DFT results

ZnCd₃STe₃ (P3m1) / PET-OMat-S (machine-learned potential) (remark: without LO-TO splitting) / highest phonon wavenumber at q = 0 (without LO–TO splitting): 261 1/cm
MoFe₃ (P6₃/mmc) / PET-OMat-S (machine-learned potential) / ΔEf: 0.05 eV atom⁻¹
Pt2NiZn (Pmmm), spins alternating (100) planes / r²SCAN / cell volume per atom: 13.7 Å³/atom
C₂H₄N₂S₂ (P2₁/c), under an applied pressure of 4 GPa / r2SCAN+D3(BJ) / lattice constant a: 3.603 Å / theoretical density: 1.958 g/cm^3 / average nearest-neighbor distance: 1.179 Å / shortest N nearest-neighbour distance: 1.034 Å / longest N–X distance (X = first-shell neighbor): 1.034 Å / relative volume variation: -16.06 %
Fe₇Pt₂Ni₅ (P4/mmm) / PBEsol+SOC / magnetic moment per atom: 1.60 Bohr magnetons per atom
TaW₃Se₈ (P6̄m2), +1.6% (0001) biaxial strain / r2SCAN+rVV10 / lattice constant a: 3.400 Å / unit-cell edge length c: 26.01 Å / theoretical density: 8.699 g/cm^3 / average nearest-neighbor distance: 2.562 Å / shortest Se nearest-neighbour distance: 2.554 Å / longest Se–X distance (X = first-shell neighbor): 2.584 Å
MnS₆F₂ (C2/m), (010) biaxial strain, ε∥ = -3.6%, ε⊥ = 0 / OFR2 / magnetic moment per atom: 0.56 Bohr magnetons per atom
VSn₂TaTe₇Se (Pm), under an applied pressure of 8 GPa / DFT-LDA / density of electronic states g(E) within roughly 0.4 eV on either side of the Fermi level: 0.485 states/eV per atom